First-principles data

Task: estimate the r²SCAN result for CsCa(CO3)F in P-62m.
Answer: bulk over shear modulus 1.94, longitudinal sound speed 4.98 km/s, transverse sound speed 2.75 km/s, mean sound speed 3.06 km/s, Debye temperature 361 K and minimum lattice thermal conductivity 0.91 W/(m K)

Q: What does r2SCAN+rVV10 give for sodium lithium plutonium iodide (Na2LiPuI6) in R3?
A: The volume is 37 Å³/atom.

Q: What does r²SCAN give for zircon-type SmAsO4?
A: The mean Bader charge (Sm) is 2.32 e, the mean Bader charge (As) is 2.85 e and the mean Bader charge (O) is -1.29 e.

Q: What does r²SCAN give for the W-Mo-Cr compound W4MoCr5 in P4/mmm?
A: The shear modulus is 139 GPa, the Young's modulus is 359 GPa, the Poisson ratio is 0.29, the density is 13.3 g/cm³, the hydrostatic bulk modulus is 283 GPa and the universal anisotropy index is 0.25.